Relaxed structures from a DFT study of the reaction N2H4* → 2 NH2* on Ir(111) precovered with 2.9 CH2CHCH2 per nm²

They can include metastable forms and reference structures, such as a clean host or a free molecule. Learned potentials proposed many of the starting structures, and made any amorphous part.

A slab (C9H15Ir96), relaxed in rev-vdW-DF2 with the first 64 atoms held:
120
Lattice="10.9144 0 0 -5.4572 9.4522 0 0 0 27.5" pbc="T T F"
Ir 1.364 0.788 6
Ir 4.093 0.788 6
Ir 6.822 0.788 6
Ir 9.55 0.788 6
Ir 0 3.151 6
Ir 2.729 3.151 6
Ir 5.457 3.151 6
Ir 8.186 3.151 6
Ir -1.364 5.514 6
Ir 1.364 5.514 6
Ir 4.093 5.514 6
Ir 6.822 5.514 6
Ir -2.729 7.877 6
Ir 0 7.877 6
Ir 2.729 7.877 6
Ir 5.457 7.877 6
Ir 0 0 8.228
Ir 2.729 0 8.228
Ir 5.457 0 8.228
Ir 8.186 0 8.228
Ir -1.364 2.363 8.228
Ir 1.364 2.363 8.228
Ir 4.093 2.363 8.228
Ir 6.822 2.363 8.228
Ir -2.729 4.726 8.228
Ir 0 4.726 8.228
Ir 2.729 4.726 8.228
Ir 5.457 4.726 8.228
Ir -4.093 7.089 8.228
Ir -1.364 7.089 8.228
Ir 1.364 7.089 8.228
Ir 4.093 7.089 8.228
Ir 0 1.575 10.456
Ir 2.729 1.575 10.456
Ir 5.457 1.575 10.456
Ir 8.186 1.575 10.456
Ir -1.364 3.938 10.456
Ir 1.364 3.938 10.456
Ir 4.093 3.938 10.456
Ir 6.822 3.938 10.456
Ir -2.729 6.301 10.456
Ir 0 6.301 10.456
Ir 2.729 6.301 10.456
Ir 5.457 6.301 10.456
Ir -4.093 8.665 10.456
Ir -1.364 8.665 10.456
Ir 1.364 8.665 10.456
Ir 4.093 8.665 10.456
Ir 1.364 0.788 12.684
Ir 4.093 0.788 12.684
Ir 6.822 0.788 12.684
Ir 9.55 0.788 12.684
Ir 0 3.151 12.684
Ir 2.729 3.151 12.684
Ir 5.457 3.151 12.684
Ir 8.186 3.151 12.684
Ir -1.364 5.514 12.684
Ir 1.364 5.514 12.684
Ir 4.093 5.514 12.684
Ir 6.822 5.514 12.684
Ir -2.729 7.877 12.684
Ir 0 7.877 12.684
Ir 2.729 7.877 12.684
Ir 5.457 7.877 12.684
Ir 0.009 0.009 14.902
Ir 2.745 0.002 14.917
Ir 5.458 0.002 14.92
Ir 8.177 0.004 14.898
Ir 1.368 2.351 14.931
Ir 4.101 2.352 14.906
Ir 6.83 2.362 14.931
Ir 9.552 2.356 14.912
Ir -2.723 4.729 14.916
Ir -0.004 4.715 14.909
Ir 2.718 4.703 14.893
Ir 5.471 4.716 14.897
Ir -4.072 7.095 14.895
Ir -1.357 7.089 14.934
Ir 1.349 7.077 14.896
Ir 4.095 7.083 14.904
Ir -1.394 3.918 17.037
Ir 4.093 3.971 17.033
Ir 1.369 8.612 17.046
Ir 2.735 6.291 17.069
Ir 5.462 6.318 17.069
Ir 4.095 8.632 17.067
Ir -4.117 8.672 17.052
Ir 8.191 1.514 17.156
Ir -0.032 1.568 17.159
Ir 2.774 1.587 17.156
Ir 5.483 1.589 17.169
Ir 1.371 3.916 17.174
Ir 6.797 3.974 17.16
Ir 0.023 6.25 17.169
Ir -2.722 6.315 17.188
Ir -1.382 8.685 17.158
C 7.573 1.317 19.189
C 6.258 2.021 19.168
C 0.145 2.185 19.193
C 2.62 2.195 19.194
C 1.38 3.019 19.168
C 6.411 3.508 19.206
C -0.573 6.09 19.207
C -1.907 6.752 19.179
C -1.806 8.239 19.201
H 7.501 0.261 19.492
H -0.748 2.739 19.518
H 3.506 2.758 19.519
H -0.614 5.043 19.54
H -2.734 8.726 19.528
H 5.518 4.042 19.561
H 0.235 1.251 19.774
H 2.53 1.267 19.782
H 5.462 1.592 19.803
H 8.35 1.823 19.786
H 1.381 3.923 19.803
H 7.299 3.85 19.766
H -2.694 6.305 19.812
H 0.194 6.639 19.778
H -0.945 8.626 19.774
